Simulation summary

Sc8Ir2CuAu3In2 (Pm, #6) by HISS+SOC (remark: doubtful: it includes the strain energy of another functional's geometry) => formation energy referenced to the R-3m phases of Sc4IrCu2In and Sc4IrAu2In 0.253 meV per atom